According to MACE-MPA-0 (machine-learned potential), Sr2TiRuO6 [P4/mmm, tetragonal] has a formation energy of -2.61 eV/atom.
At the DFT (PBE) level, RuCo3Si8 [Cmmm, orthorhombic] shows a formation energy of -0.40 eV/atom.
At the DFT (PBE) level, HfTiN2O [Cm, monoclinic] (remark: doubtful: it includes the strain energy of another functional's geometry) shows a formation energy of -1.96 eV/atom.
According to PBE+D3(BJ), beta-tin nitride (remark: doubtful: it includes the strain energy of another functional's geometry) has a formation energy of 0.22 eV/atom.
According to DFT (PBE), CdCuO2 [P-4m2, tetragonal] (remark: doubtful: it includes the strain energy of another functional's geometry) has a formation energy of -0.68 eV/atom.
According to PET-OMAD-S (machine-learned potential), a 2D slab of ZrSSe has a formation energy of -1.45 eV/atom.
At the PBE+D3(BJ) level, WMoSe2Te2 [P-6m2] shows a formation energy of -0.40 eV/atom.
According to DFT (PBE), MnSbO3 [C2/c] (spins ferromagnetic) has a formation energy of -1.39 eV/atom.